[MACE-MPA-0 (machine-learned potential)] RhCu2In (space group P4/mmm): lowest q = 0 optical phonon frequency ν_opt (minus sign if imaginary) = 104.8 cm^-1
[GGA-PBEsol] monoclinic BaSrCdTeO6 (space group Cm): lowest q = 0 optical phonon frequency ν_opt (minus sign if imaginary) = 31.52 cm^-1, average high-frequency dielectric constant = 4.548, isotropically averaged refractive index n(λ → ∞) = 2.132
[HISS] tetragonal Ba2GeO4 (space group I4/mmm), uniaxial [001] strain of -1%: lowest q = 0 optical phonon frequency ν_opt (minus sign if imaginary) = 108.8 cm^-1
[r²SCAN] D03-ordered Fe3Al, +2% biaxial strain parallel to (001): lowest q = 0 optical phonon frequency ν_opt (minus sign if imaginary) = 178.5 cm^-1
[GGA-PBEsol] NiAs-type TiS, -1.6% biaxial strain parallel to (10-10): lowest q = 0 optical phonon frequency ν_opt (minus sign if imaginary) = 261.6 cm^-1
[r²SCAN] orthorhombic Al4P2AsSb (space group Amm2): lowest q = 0 optical phonon frequency ν_opt (minus sign if imaginary) = 64.71 cm^-1, mean κ_lat (T = 300 K) = 41.13 W/(m K), orientation-averaged phonon thermal conductivity at 300 K for isotopically pure material = 41.91 W/(m K)
[PET-OMat-S (machine-learned potential)] tetragonal AgCuMgSiTe4 (space group I-4): lowest q = 0 optical phonon frequency ν_opt (minus sign if imaginary) = 40.56 cm^-1
[GGA-PBEsol] monoclinic Cd2GaAl (space group C2/m): lowest q = 0 optical phonon frequency ν_opt (minus sign if imaginary) = 34.88 cm^-1